Calculations on AsMg$_2$Na$_2$P (P4mm, #99) with r2SCAN yield a cell volume per atom of 21.9 Å3/atom.

Calculations on aluminum monoxide (AlO) (I4/mmm, #139) with PET-OMAD-S (machine-learned potential) yield a cell volume per atom of 12.8 Å3/atom.

With LDA, we obtain for MgHfN2 (R-3m) (-1% uniaxial strain along [0001]) a cell volume per atom of 10.8 Å3/atom.

With LDA, we obtain for AsTe$_2$ (P$\bar{3}$m1, #164) a cell volume per atom of 26.7 Å3/atom.